DFT results

rubidium niobium oxide (RbNbO3) (P4mm, no. 99), fixed KNbO3 cell / B3LYP / calculated electronic band gap 3.24 eV